Calculations on the aqueous equilibrium [Ce(HO2)(H2O)7]³⁺ ⇌ [Ce(O2)(H2O)7]²⁺ + H⁺ (ligand, in any protonation state: peroxide) with ωB97M-V/SMD//B3LYP-D4 with 12 explicit outer waters (remark: this method missed its lab check; the method's mean absolute error on like measurements is 1.6 log units) yield a pK_a at 25 °C of -2.1 and a ΔG° of reaction at 25 °C of -12.0 kJ/mol. Calculations on Bi(C2H5O7P2)(H2O)4(aq) + H2O = Bi(C2H5O7P2)(OH)(H2O)4⁻ + H⁺ (ligand, in any protonation state: 1-hydroxyethane-1,1-diphosphonate) with r²SCAN-D4/SMD//B3LYP-D4 with 12 explicit outer waters (remark: the same calculation in ωB97M-V/SMD missed its lab check; the method's mean absolute error on like measurements is 2.6 log units) yield a pK_a at 25 °C of 4.5. Calculations on the aqueous equilibrium [Cd(C2H3O2)(H2O)6]⁺ ⇌ [Cd(C2H3O2)(OH)(H2O)3] + 2 H2O + H⁺ (ligand, in any protonation state: acetate) with LC-ωPBE-D3(BJ)/SMD//B3LYP-D4 with no outer waters and a literature proton hydration energy (remark: the same calculation in ωB97M-V/SMD missed its lab check; the method's mean absolute error on like measurements is 4.1 log units) yield a pK_a at 25 °C of 7.6. Calculations on the deprotonation of [Pd(C2H8N2)(H2O)2]²⁺ in water to give [Pd(C2H8N2)(OH)(H2O)]⁺ and H⁺ (ligand, in any protonation state: ethylenediamine) with r²SCAN-D4/SMD//B3LYP-D4 with 12 explicit outer waters (remark: the same calculation in ωB97M-V/SMD missed its lab check; the method's mean absolute error on like measurements is 2.6 log units; a structure keeps a stray imaginary mode) yield a pK_a at 25 °C of 2.5. Calculations on the deprotonation of [Cr(C2H4NO2)(H2O)4]²⁺ in water to give [Cr(C2H4NO2)(OH)(H2O)3]⁺ and H⁺ (ligand, in any protonation state: glycinate) with PBE0-D3(BJ)/SMD//B3LYP-D4 with 12 explicit outer waters (remark: the same calculation in ωB97M-V/SMD missed its lab check; the method's mean absolute error on like measurements is 2.2 log units) yield a pK_a at 25 °C of 3.0. With PBE0-D3(BJ)/SMD//B3LYP-D4 with 12 explicit outer waters, we obtain for the aqueous equilibrium [Y(C6H4O2)(H2O)6]⁺ ⇌ [Y(C6H4O2)(OH)(H2O)5] + H⁺ (ligand, in any protonation state: catecholate) (remark: the same calculation in ωB97M-V/SMD missed its lab check; the method's mean absolute error on like measurements is 2.2 log units) a pK_a at 25 °C of 10.5. With ωB97M-V/SMD//B3LYP-D4 with no outer waters and a literature proton hydration energy, we obtain for the aqueous equilibrium [La(C2O4)(H2O)7]⁺ ⇌ [La(C2O4)(OH)(H2O)5] + H2O + H⁺ (ligand, in any protonation state: oxalate) (remark: this method missed its lab check; the method's mean absolute error on like measurements is 4.1 log units) a pK_a at 25 °C of 13.1 and a ΔG° of reaction at 25 °C of 75.0 kJ/mol. With ωB97M-V/SMD//B3LYP-D4 with 12 explicit outer waters, we obtain for the acid dissociation [VO2(C4H6O6)(H2O)3]⁺(aq) ⇌ [VO(C4H4O6)(OH)(H2O)2](aq) + H2O + H⁺(aq) (ligand, in any protonation state: L-tartrate) (remark: this method missed its lab check; the method's mean absolute error on like measurements is 1.6 log units) a pK_a at 25 °C of -3.6 and a ΔG° of reaction at 25 °C of -20.6 kJ/mol.